An O atom (of a hydroxyl; neighbours In at 2.22 Å (which has 5 O), In at 2.25 Å (6 O), In at 2.30 Å (5 O); H at 0.969 Å; 0.97 Å from the defect) at interstitial H (charge +1; as a hydroxyl; nearest metals In at 2.6 Å, In at 2.7 Å, In at 2.7 Å, Zn at 2.7 Å and Zn at 3.6 Å) in amorphous InGaZnO4 of low density (5.24 g/cm³) was studied in LAK on r2SCAN geometries (remark: such values missed their lab check; a learned potential made the glass), where its ¹⁷O C_Q equals -6.69 MHz and its electric-field-gradient (EFG) asymmetry η equals 0.41.